Computed values

Within r2SCAN, WMoP2SbAs (space group Cm) (1 + 1 superlattice) is found to have a density of states within about 0.4 eV of the Fermi energy of 0.393 states/eV per atom.
Within PBE, Li3PSe4 (space group I-42m) is found to have a cell volume per atom of 23.5 Å³ per atom.
Within vdW-DF-cx, a two-dimensional crystal of Bi2SeTe2 (remark: doubtful: it includes the strain energy of another functional's geometry) is found to have a formation energy of -0.25 eV/atom.
Within AM05, AgTaO3 (space group R-3c) (remark: doubtful: it includes the strain energy of another functional's geometry) is found to have a formation energy of -2.02 eV/atom.